We ran PBEsol on interstitial As at the Σ7 (321)[-111] symmetric tilt grain boundary in diamond-cubic Si (defect charge 0, 1 atom per 1.66 nm² of GB plane) (remark: not checked against measurements) and found that its segregation energy from interstitial solution in bulk silicon to the energetically most favourable site (negative if bound) is -2.84 eV.